Calculated properties

* arsenopyrite-type FeAsTe, element: Te: r2SCAN, with a core hole mean Te 3d5/2 binding energy with a core hole 572.68 eV, range of the Te 3d5/2 binding energies over the sites 0.00 eV